Formula, Symmetry, Case, Functional, Remark, Result
MgCdZn2TeS3, Cm, -, evGW@r2SCAN, -, computed band gap 2.7 eV
Ta6NiPt3, Amm2, -, HSE12s, -, computed band gap 0.0 eV
Au3Sn2Pb, R32, -, PET-OMat-S (machine-learned potential), -, E_form -0.2 eV atom⁻¹
GaAl2Sb3, Imm2, -, HSE06, -, "computed direct gap E_g,dir 1.625 eV"
ScIn2N3, Imm2, -, PET-OMAD-S (machine-learned potential), without LO-TO splitting, highest Γ-point phonon frequency 577 1/cm
Ca2GeSe3, P-3m1, -, PBEsol, -, volume 24 A^3/atom
K4CdBi2, R-3m, -, PBEsol, -, C33 27.60 GPa; C44 2.65 GPa; VRH Poisson's ratio 0.306; longitudinal wave speed c_L in a polycrystal 2.311 km/s; shear sound speed (polycrystalline) 1.220 km/s; Θ_D (elastic) 113.6 K
ZrSn2Se4Te2, P3m1, +0.75% biaxial strain in the (0001) plane, r2SCAN+D3(BJ), -, computed band gap 0.0 eV
Fr2RhF5, P4/mmm, -2% biaxial strain in the (001) plane, r2SCAN, -, a-axis length 6.621 Å; unit-cell parameter c 4.087 Å; density ρ 5.969 g/cc; mean nearest-neighbour (NN) spacing 2.273 Å; min. Rh–1NN distance 1.977 Å; maximum distance from Rh to its first-shell neighbors 2.043 Å
Ca6S5Se, C2/m, "-3% uniaxial strain along [100], other dimensions held", PBEsol, -, computed band gap 1.9 eV
Ca2PtAuP2, P-6m2, "+4.5% biaxial strain in the (001) plane, other dimensions held", SevenNet-0 (machine-learned potential), -, strain energy per atom 35.42 meV/atom; avg. in-plane stress (+ = tension) 5.462 GPa
CaCd2GeSi, I4mm, -, HSE12+SOC, -, computed band gap 0.0 eV
Y2SiS, R-3m, -, PBEsol, -, C13 58.47 GPa; C33 132.4 GPa; C44 72.57 GPa; VRH Poisson's ratio 0.278; longitudinal wave speed c_L in a polycrystal 5.512 km/s; shear sound speed (polycrystalline) 3.058 km/s
TiMoRuPt, Pmmm, -, PBEsol, -, E_form -0.4 eV atom⁻¹
BaSr3Mg2Sb2As2, Cm, -, MACE-MPA-0 (machine-learned potential), -, E_form -1.0 eV atom⁻¹
Cs2AgAuTe2, P-6m2, +0.5% uniaxial strain along [0001], PET-OMat-S+D3(BJ) (machine-learned potential), -, volume 37 A^3/atom
ScAlWO6, P-31c, -, MACE-MPA-0+D3(BJ) (machine-learned potential), -, lowest optical phonon frequency at Γ (imaginary shown as negative) 49.18 1/cm
La6As3P, Cm, -, r2SCAN+D3(BJ)-ATM, -, N(E) within ~0.4 eV of E_F 0.770 states/eV per atom; mixing enthalpy with respect to P-3m1 La3P2 and P-3m1 La3As2 1.635 meV/atom
CrC2, P6/mmm, on the lattice of CrB2, r2SCAN, -, lowest optical phonon frequency at Γ (imaginary shown as negative) -592.9 1/cm
VGaF6, R-3, "+2.25% biaxial strain in the (0001) plane, other dimensions held", HSE12s, -, lowest optical phonon frequency at Γ (imaginary shown as negative) 66.38 1/cm
IrPTe, P213, -, PBEsol, -, volume 18 A^3/atom
CaZnSi, C2/m, -, r2SCAN, -, volume 20 A^3/atom
HfS3, P21/m, -4.5% uniaxial strain along [010], r2SCAN+D3(BJ), -, maximum distance from Hf to its first-shell neighbors 2.708 Å; avg. transverse strain ε_T 1.021 %
A15 Nb3In, -, -0.5% biaxial strain in the (110) plane, LDA, -, N(E) within ~0.2 eV of E_F 1.500 states/eV per atom; avg. in-plane stress (+ = tension) 0.007 GPa